DFT results

Task: estimate the DFT-HSE06 result for rhombohedral HfIn2MnO6 (space group #146).
Answer: largest unsigned sphere-projected magnetic moment among manganese sites 4.22 μ_B

Task: estimate the r²SCAN+rVV10 result for triclinic C17H16N2S3 (space group #2).
Answer: valence-band hole effective mass at an angle of 5° to a 3.3 mₑ, m_h* (5° from c*) 21 mₑ and effective hole mass at 5 degrees from the direction perpendicular to the a–c plane 47 mₑ

Q: What does r²SCAN+rVV10 give for orthorhombic C8H4IMnO3 (space group #19)?
A: The O 2p orbital occupancy per atom is 4.4, the oxygen 2p band centre (filled states only, valence band top at zero) is -5.80 eV, the I 5p orbital occupancy per atom is 4.9 and the iodine 5p band centre (filled states only, valence band top at zero) is -1.49 eV.

Task: estimate the DFT-HSE06 result for CrNbN (space group P4/nmm).
Answer: theoretical band-gap energy 0.00 eV

Q: What does DFT-HSE06 give for Si(SeO3)2 (space group P21/c)?
A: The theoretical band-gap energy is 6.23 eV.

Task: estimate the DFT-r2SCAN result for monoclinic Ir3NiRh2 (space group #15).
Answer: net spin moment 0.23 Bohr magnetons per atom

Q: What does DFT-r2SCAN give for cubic BaP3Pt3 (space group #223)?
A: The abs. cross section per particle volume (small sphere in water, 400–700 nm) is 29 μm²/μm³ and the abs. cross section per particle volume (small sphere in water, 700–1350 nm) is 6.7 μm²/μm³.

Q: What does r²SCAN+rVV10 give for tetragonal Bi2InLa (space group #123)?
A: The N(E_F) including spin-orbit coupling is 0.50 per eV per atom.

Task: estimate the DFT-HSE06 result for rhombohedral C3N6Yb2 (space group #167).
Answer: theoretical band-gap energy 3.31 eV

Task: estimate the r²SCAN + SOC result for monoclinic Cl4CsKZn (space group #11).
Answer: r2SCAN+SOC band gap 5.32 eV

Q: What does r²SCAN+U give for CsCe2Br7 (space group Pnma)?
A: The average QTAIM atomic volume of Cs is 40.9 Å³, the average QTAIM atomic volume of Ce is 21.0 Å³ and the average QTAIM atomic volume of Br is 40.1 Å³.

Task: estimate the r²SCAN+rVV10 result for orthorhombic Cs5F2NbS4 (space group #38).
Answer: energy offset between the first and second valence bands 0.00 eV

Q: What does DFT-r2SCAN give for tetragonal Ga4La2Pd3Pt (space group #115)?
A: The average La Bader charge is 1.62 e, the average Pd Bader charge is -0.96 e, the average Pt Bader charge is -1.19 e and the average Ga Bader charge is 0.20 e.

Task: estimate the r²SCAN+rVV10 shifted to the HSE06 gap result for TaMoS4 (space group Pm).
Answer: static refractive index n(0) 4.93, ε_∞ 24.3, refractive index at 589 nm 2.99, optical anisotropy Δn in the long-wavelength limit 2.093, 589 nm birefringence 0.856 and photon energy at which the direct absorption coefficient reaches 1 μm⁻¹ 0.74 eV

Q: What does DFT-r2SCAN give for orthorhombic Ca3Rh (space group #62)?
A: The d_NN(Ca–Rh) is 2.80 Å.

Q: What does r²SCAN+rVV10 give for příbramite (CuSbSe2) (space group #62)?
A: The average Cu Bader charge is 0.43 e, the average Sb Bader charge is 0.91 e and the average Se Bader charge is -0.67 e.